Calculated properties

Calculations on tetragonal Pb2NbSnO6 (P4/mmm) with r2SCAN meta-GGA yield an average DOS within approximately ±0.2 eV of the Fermi level of 0.312 states/eV per atom. Calculations on monoclinic Pt5RuGe2Si (Pm) (biaxially strained by -1% in the (100) plane) with DFT (PBEsol) yield an average DOS within approximately ±0.2 eV of the Fermi level of 0.556 states/eV per atom. Calculations on trigonal PbSi3C3Sn (P3m1) with DFT (PBEsol) yield an average DOS within approximately ±0.2 eV of the Fermi level of 0.217 states/eV per atom. Calculations on hexagonal ZrMoN2 (P-6m2) (biaxially strained by +1% in the (0001) plane) with DFT (PBEsol) yield an average DOS within approximately ±0.2 eV of the Fermi level of 0.265 states/eV per atom, an average electron speed at the Fermi level of 2.328 10⁵ m/s, a strain-induced change in total energy of 3.711 meV/atom and a mean biaxial stress (tension positive) of 5.837 GPa. Calculations on rhombohedral Pt2Te3 (R-3m) (uniaxial strain ∥ [0001]: +2.4%) with DFT (PBE) yield an average DOS within approximately ±0.2 eV of the Fermi level of 0.278 states/eV per atom. Calculations on trigonal NbS2 (P-3m1) (biaxially strained by +1% in the (0001) plane) with DFT-LDA yield an average DOS within approximately ±0.2 eV of the Fermi level of 0.584 states/eV per atom and an average electron speed at the Fermi level of 4.596 10⁵ m/s. Calculations on hexagonal ReGa2 (P63/mmc) with DFT (PBEsol) yield an average DOS within approximately ±0.2 eV of the Fermi level of 0.347 states/eV per atom, an intraband plasma frequency ω_p (isotropic average) of 3.641 eV, a free-carrier plasma energy in the ab plane of 3.818 eV, a Drude plasma energy ħω_p along the c axis of 3.258 eV, a directionally averaged resistivity–mean free path product of 18.15 10⁻¹⁶ Ω m² and a product of resistivity and electron mean free path in the ab plane of 17.20 10⁻¹⁶ Ω m². Calculations on monoclinic Ti5CN4 (C2/m) (biaxially strained by -1% in the (001) plane) with DFT (PBEsol) yield an average DOS within approximately ±0.2 eV of the Fermi level of 0.344 states/eV per atom, a strain-induced change in total energy of 4.010 meV/atom and a mean biaxial stress (tension positive) of -6.837 GPa. With DFT (PBE), we obtain for tetragonal BaNi2As2 (I4/mmm) (at 3 GPa) an average DOS within approximately ±0.2 eV of the Fermi level of 0.766 states/eV per atom. With WC, we obtain for orthorhombic Ta2W2CN3 (Imm2) (uniaxial strain ∥ [100]: +2.4%) an average DOS within approximately ±0.2 eV of the Fermi level of 0.254 states/eV per atom. With DFT (PBEsol), we obtain for Cr2WMoN4 (P3m1) (-3% biaxial strain in the (0001) plane) an average DOS within approximately ±0.2 eV of the Fermi level of 0.519 states/eV per atom. Calculations on rock-salt HfC (Fm-3m) with r2SCAN meta-GGA yield an average DOS within approximately ±0.2 eV of the Fermi level of 0.119 states/eV per atom. Calculations on tetragonal HfNbO4 (P-4m2) with DFT (PBE) yield an average DOS within approximately ±0.2 eV of the Fermi level of 0.654 states/eV per atom. With DFT (PBEsol), we obtain for monoclinic IrPt3GeSi3 (Pm) an average DOS within approximately ±0.2 eV of the Fermi level of 0.244 states/eV per atom. Calculations on orthorhombic ordered PdGe0.5Si0.5 (Pmn21) with rSCAN yield an average DOS within approximately ±0.2 eV of the Fermi level of 0.237 states/eV per atom. With DFT-LDA, we obtain for tetragonal BiNb2Ge2Sb (P4mm) (biaxially strained by -0.8% in the (100) plane) an average DOS within approximately ±0.2 eV of the Fermi level of 0.282 states/eV per atom. With LDA (VWN), we obtain for B1 HfN an average DOS within approximately ±0.2 eV of the Fermi level of 0.302 states/eV per atom and an average electron speed at the Fermi level of 10.99 10⁵ m/s. With GFN1-xTB (tight binding), we obtain for hexagonal NbMoSe4 (P-6m2) an average DOS within approximately ±0.2 eV of the Fermi level of 0.805 states/eV per atom. With DFT (PBE), we obtain for orthorhombic Ni2AlAs (Pmc21) (under biaxial strain of +3% in the (100) plane, other dimensions fixed) an average DOS within approximately ±0.2 eV of the Fermi level of 0.391 states/eV per atom. With DFT-LDA, we obtain for cubic AgF (Fm-3m) (at the lattice parameters of NaF) (remark: doubtful) an average DOS within approximately ±0.2 eV of the Fermi level of 0.286 states/eV per atom. Calculations on MgY4ScRh2 (R-3m) with DFT (PBEsol) yield an average DOS within approximately ±0.2 eV of the Fermi level of 0.910 states/eV per atom. Calculations on monoclinic ordered W0.25Mo0.75N (P2/m) (uniaxial strain ∥ [010]: +1%) with BLYP yield an average DOS within approximately ±0.2 eV of the Fermi level of 0.447 states/eV per atom. With r2SCAN meta-GGA, we obtain for Ti4AlSiC2 (Pm) an average DOS within approximately ±0.2 eV of the Fermi level of 0.397 states/eV per atom. Calculations on ThCr2Si2-type PrCo2Si2 (under biaxial strain of +1.6% in the (001) plane, other dimensions fixed) with DFT (PBE) (remark: doubtful: the cells may be in different spin or electronic states, so their differences needn't come from the stated change) yield an average DOS within approximately ±0.2 eV of the Fermi level of 2.956 states/eV per atom, an electron spin polarization in an energy window around E_F of 81.16 %, a largest atomic spin magnetic moment of 1.821 μ_B, a strain-induced change in total energy of 53.61 meV/atom and a mean biaxial stress (tension positive) of 4.731 GPa. With DFT (PBEsol), we obtain for Sr2RuSnO6 (I4/m) an average DOS within approximately ±0.2 eV of the Fermi level of 0.495 states/eV per atom, an electron spin polarization in an energy window around E_F of -99.57 % and a largest atomic spin magnetic moment of 1.376 μ_B. With DFT (PBE), we obtain for trigonal MoNb2N3 (P-3m1) an average DOS within approximately ±0.2 eV of the Fermi level of 0.575 states/eV per atom. With WC, we obtain for orthorhombic ZrTa2HfN4 (Cmmm) (under 3 GPa pressure) an average DOS within approximately ±0.2 eV of the Fermi level of 0.369 states/eV per atom. With DFT (PBEsol), we obtain for trigonal NbMoCN (P3m1) (uniaxial strain ∥ [0001]: +0.5%) an average DOS within approximately ±0.2 eV of the Fermi level of 0.379 states/eV per atom, an average electron speed at the Fermi level of 3.399 10⁵ m/s, a strain-induced change in total energy of 0.378 meV/atom and a uniaxial normal stress (compression negative) of 2.798 GPa. Calculations on Ga2OTeI2 (Pmm2) (on the lattice of Cr2OTeI2) with r2SCAN meta-GGA yield an average DOS within approximately ±0.2 eV of the Fermi level of 0.310 states/eV per atom. With DFT (PBE), we obtain for Pd2Au3In2Sn3 (P2/m) an average DOS within approximately ±0.2 eV of the Fermi level of 0.404 states/eV per atom. With PW91, we obtain for orthorhombic PbSrRu2O6 (Imm2) (at the lattice parameters of BaSrRu2O6) an average DOS within approximately ±0.2 eV of the Fermi level of 0.470 states/eV per atom, an electron spin polarization in an energy window around E_F of -33.32 % and a largest atomic spin magnetic moment of 1.226 μ_B. With DFT (PBEsol), we obtain for AgCuCoSn (R3m) an average DOS within approximately ±0.2 eV of the Fermi level of 0.934 states/eV per atom, an electron spin polarization in an energy window around E_F of -60.68 % and a largest atomic spin magnetic moment of 1.407 μ_B.